First-principles data

MnCo<sub>2</sub>Ga<sub>8</sub> (Cmmm, orthorhombic) by PBEsol -> volume 15.5 Å³ per atom
Al<sub>5</sub>Si (P31m, trigonal) by r²SCAN -> density of states within about 0.4 eV of the Fermi level 0.399 states/eV per atom
Ba2ZrSnO6 (Fm-3m), As substituting for O, 1 in 24 by PBEsol -> net spin moment of the cell 1 μB, largest spin moment on one atom 0.337 μB
IrCo<sub>4</sub>Ag<sub>3</sub> (P3m1, trigonal), (11-20) face, 6.7 Å thick film by r²SCAN+rVV10 -> theoretical band gap 0.00 eV
KBaSb (F-43m, cubic), (110) face, 17.3 Å thick film by HISS -> electron affinity 1.98 eV
LaRhSi<sub>2</sub> (Cmcm, orthorhombic), (001) face, 4.2 Å thick film by r²SCAN -> work function 3.85 eV
Sc<sub>8</sub>Si<sub>3</sub>Te<sub>4</sub>Se (R-3m, rhombohedral), Bi<sub>Sc</sub> defect (next to 3 Si and 3 Te), substituted fraction x = 1/16 by optB88-vdW -> density of states within about 0.4 eV of the Fermi level 0.369 states/eV per atom
Zr<sub>5</sub>AlPb<sub>2</sub> (I4/mcm, tetragonal) by PBEsol -> formation energy -0.40 eV per atom